Computed values

Compound & Space group & Case & Theory & Remark & Result \\
\hline
Gd-doped layered hexagonal AlN (16.7% of cation sites, layers held flat) & - & stress-free, Al40Gd8N48 SQS supercell, one configuration & HSE06 on r2SCAN+rVV10 geometries & not checked against measurements; 4f levels left out & VBM relative to wurtzite, aligned at the anions 1.02 eV; ΔCBM vs. wurtzite, anion alignment -0.17 eV \\
NiAl & Pm-3m & cleavage on the (100) plane, with a stepped cut in a cell of 2.86 × 5.72 Å & r2SCAN+rVV10 on r2SCAN geometries & not checked against measurements; r2SCAN probably overstates the clean faces' magnetism & relaxed work of separation W_sep for the lowest-energy structure found with r2SCAN (both surfaces combined) 5.55 J m-2 \\
bare Ru(0001) surface & - & reaction MoO2Cl2 → MoO2Cl2* (between the inhibitors) at a full inhibitor layer of trimethoxy(propyl)silane (bound by Si(nPr)(OMe)3 → SiC6H15O3* + ½ H2; 1.9 per nm²), lateral cell area 1.57 nm², under 10 Pa of gas & transition-state theory on optB88-vdW//r2SCAN+rVV10 & not checked against measurements; from a constrained structure, not a true saddle; the adsorbed precursor is ionized, so this holds only at about one per cell; the inhibitors move aside, over an unknown barrier; the product can fall back, so it assumes a further step that takes 1 s; the top may be a constrained point on the way into the layer; with estimated vibrations & lg(r_net / s⁻¹) per site, competing pathways excluded, T = 250 °C 1.3; lg(r_net / s⁻¹) per site, competing pathways excluded, T = 400 °C -1.9; lg(r_net / s⁻¹) per site, competing pathways excluded, T = 550 °C -4.0 \\
amorphous Ga2O3 & - & H atom (of a hydroxyl; nearest O at 0.998 and 1.61 Å; its O has Ga at 1.89 Å (which has 4 O), Ga at 1.94 Å (5 O)) at an O vacancy holding two H (charge +2; as one H on metal and a hydroxyl; the missing O was bonded to 3 Ga; nearest metals Ga at 1.8 Å, Ga at 1.9 Å, Ga at 2.2 Å, Ga at 2.8 Å and Ga at 2.9 Å) & r²SCAN & such values missed their lab check, which had only other elements; a learned potential made the glass & NQCC C_Q for ²H 0.196 MHz; ηQ 0.04 \\
gaseous C2F5⁺ & - & singlet, cation of: pentafluoroethyl radical & ωB97X-D3(BJ) & - & least positive Hirshfeld partial charge among the fluorine atoms 0.00 e; most positive Hirshfeld charge on a single F atom 0.15 e; least positive Hirshfeld partial charge among the carbon atoms 0.28 e; most positive Hirshfeld charge on a single C atom 0.42 e \\
toluene adsorbed on α-cristobalite SiO2(101) with 4.9 single silanols per nm² & - & adsorbed without dissociation, 0.61/nm² & r2SCAN+rVV10 & - & nearest nonbonded approach of adsorbate C to surface H 2.23 Å \\
formation of H2O and SiF(OH)3 from HF and Si(OH)4 in aqueous solution & - & 1 M undissociated species in pure water, implicit solvent only & ωB97M-V/SMD//B3LYP-D4 & checked against only a few measurements; the continuum hydrates HF too weakly & free-energy change ΔG from reactants to products at 25 °C -34.2 kJ/mol; electronic energy change of the reaction -40.0 kJ/mol \\
the gas-phase silylation GaF3 + SiH2Cl2 → Ga(SiHCl2)F2 + HF & - & - & r2SCAN-D4//ωB97X-D3(BJ) & not checked against measurements & activation enthalpy at 298 K relative to the separated reactants on the singlet surface 109.7 kJ/mol \\
Cr + Au system (two neutral atoms in free space) & - & lowest electronic state found, relative to the separated-atom limit & scalar-relativistic ωB97M-V & not checked against measurements & energy relative to the separated atoms at R = 0.7 Å 737.2 eV; energy relative to the separated atoms at R = 0.8 Å 425.7 eV; energy relative to the separated atoms at R = 0.9 Å 255.6 eV; energy relative to the separated atoms at R = 1 Å 157.8 eV; energy relative to the separated atoms at R = 1.1 Å 99.36 eV; energy relative to the separated atoms at R = 1.2 Å 63.82 eV \\
gallium monoarsenide (GaAs) & - & H in an interstitial position (H_i), in the q = +1 charge state & r²SCAN & such values missed their lab check; one k-point can split like atoms by about 0.3 eV & initial-state As 3d core-level binding energy shift relative to the pristine crystal for an atom 1.5 Å from the defect center 0.81 eV; initial-state contribution to the As 3d XPS binding-energy shift from the pristine crystal, averaged over 3 atoms 3.2 Å from the defect centre 0.37 eV; initial-state contribution to the As 3d XPS binding-energy shift from the pristine crystal, averaged over 6 atoms 4.2 Å from the defect centre 0.25 eV \\
sapphire (aluminum(III) oxide) & - & Na in an interstitial position (Na_i), +1 charge state, excluding phonon scattering by free carriers, isotropic average & PBEsol (partly with r2SCAN force constants) + T-matrix and Boltzmann transport & the same calculation in r2SCAN missed its lab check on dopants that give free carriers; the defect's scattering is probably a little low & number density of defects degrading the 300 K lattice thermal conductivity by 10% 6.6e+19 cm⁻³ \\
gaseous InF(OH) & - & name: fluoro(hydroxo)indium & ωB97M-V//ωB97X-D3(BJ) & - & proportion of In 5s character in the extra electron's orbital in the optimised anion structure 51 %; proportion of O 2p character in the extra electron's orbital in the optimised anion structure 18 %; proportion of In 5p character in the extra electron's orbital in the optimised anion structure 16 %; proportion of F 2p character in the extra electron's orbital in the optimised anion structure 7 %; fraction of the excess-electron orbital not spanned by the occupied free-atom shells at the anion equilibrium geometry 5 %; root-mean-square (RMS) radius of the orbital occupied by the extra electron in the geometry-optimized anion 2.0 Å \\
Ir & Fm-3m & in compression along [110], other stresses relaxed & RPBE & - & compressive Cauchy stress at a compressive strain of 0.8% 4.54 GPa; compressive Cauchy stress at a compressive strain of 2% 12.2 GPa; compressive Cauchy stress at a compressive strain of 4% 27.0 GPa; compressive Cauchy stress at a compressive strain of 6% 44.7 GPa; compressive Cauchy stress at a compressive strain of 8% 65.3 GPa; compressive Cauchy stress at a compressive strain of 10% 88.7 GPa \\
formation of CH3CH(CH3)CH3* and Rh(PF3)2* from Rh(CH3CH(CH2)CH3)(PF3)2* and H* on the Al/Rh-terminated (110) facet of RhAl & - & - & harmonic transition-state theory on r2SCAN+rVV10//rev-vdW-DF2 & the same calculation in rev-vdW-DF2 missed its lab check on barriers & log₁₀(k1/s⁻¹), forward step, per site with θ = 1 for each adsorbed reactant, T = 200 °C 8.8; log₁₀(k1/s⁻¹), forward step, per site with θ = 1 for each adsorbed reactant, T = 300 °C 9.6; log₁₀(k1/s⁻¹), forward step, per site with θ = 1 for each adsorbed reactant, T = 400 °C 10.1; log10 of the reverse reaction rate per site in s⁻¹ at unit coverages and 300 °C 2.5 \\
the gas-phase dissociation SnCl3(OtBu) → SnCl2(OtBu) + Cl & - & - & ωB97M-V//ωB97X-D3(BJ) & not checked against measurements & bond strength (BDE, 0 K) 3.62 eV \\
one K atom on suspended single-layer 1H-WS2 containing one W vacancy & - & - & r2SCAN+rVV10 & this method missed its lab check & E_ads at the most favorable site, referenced to the isolated atom, positive for binding 3.40 eV; transition-state energy relative to the isolated atom, for passage through the sheet -0.33 eV; ΔE at the most stable site vs. bulk K -2.48 eV; ETS for penetration vs. bulk K 0.59 eV; relative energy of the deepest site (zero: adatom on pristine sheet) -1.92 eV; energy relative to an adatom on the pristine sheet at the transition state for passing through 1.15 eV \\
reduced-density amorphous InGaZnO4 (ρ = 5.24 g cm⁻³) & - & In atom (bonded to 6 O; 3.84 Å from the defect) at an O vacancy holding one H (charge +1; as H on metal; the missing O was bonded to 2 In, 1 Ga and 1 Zn; nearest metals Ga at 1.8 Å, Zn at 2.0 Å, In at 2.5 Å, In at 3.1 Å and In at 3.7 Å) & r²SCAN & such values missed their lab check, which had only other elements; a learned potential made the glass; the sign means little, as η is near 1 & ¹¹⁵In C_Q 220 MHz; ηQ 0.94 \\
gas-phase reaction SiMe3(dmp) → SiMe3 + dmp & - & dmp: 3-dimethylaminopropyl & r2SCAN-D4//PBE0-D3(BJ) & not checked against measurements & BDE at 298 K 338.0 kJ/mol \\
cubic yttrium sesquioxide & - & Y-site Pd (Pd_Y), site 8a, first coordination shell 6 × O, average site–O distance 2.28 Å & r²SCAN & - & QTAIM charge of the Pd atom with the defect in the +1 charge state 1.46 e; QTAIM charge of the Pd atom with the defect in the 0 charge state 1.22 e; QTAIM charge of the Pd atom with the defect in the -1 charge state 0.99 e; QTAIM charge of the Pd atom with the defect in the -2 charge state 0.53 e; QTAIM charge of the Pd atom with the defect in the -3 charge state -0.08 e \\
unimolecular gas-phase decomposition of Ir(PF3)2 to Ir(PF3) + PF3 & - & - & B2GP-PLYP-D3(BJ)//ωB97X-D3(BJ) & not checked against measurements & bond strength (BDE, 0 K) 1.64 eV \\
La_i in a-SiBCN:H (8% H) & - & EF = Eg/2 above the VBM & DD-PBE0 on r2SCAN geometries & not checked against measurements; the glass is a bond-switching model; the guest binds to a flaw of the glass in some cells & energetically favored charge state 1 e \\
amorphous In-Ga-Zn-O (In:Ga:Zn = 1:2:1) & - & O atom (bonded to 2 In and 1 Ga at 1.85 to 2.11 Å), quenched sample no. 1, free of defects & HSE06 on r2SCAN geometries & such values missed their lab check; a learned potential made the glass & ¹⁷O NMR quadrupolar coupling parameter C_Q -4.43 MHz \\
(111) surface of SrF2 & - & ligand transfer F* + Al(CH3)3 → CH3* + AlF(CH3)2, which hands CH3 to a top Sr atom (originally bonded to 7 F), 1.29 nm² supercell & ωB97M-V//r2SCAN+rVV10 & r2SCAN+rVV10 missed its lab check on barriers; no saddle was found; the ligand ends on another atom & E(TS) − E(adsorbed state) 2.75 eV \\
peroxide O-O dimer (self-trapped holes, defect charge +2) in amorphous In-Zn-O (1:2 In:Zn) & - & - & r²SCAN & a learned potential made the glass; not checked against measurements, and a related check on crystals missed & inter-site SD of the +2/0 charge transition level (CTL) for sites at the top of the VB 0.14 eV; standard deviation over sites at the valence band maximum of the transition level ε(+2/0) relative to the VBM 0.10 eV \\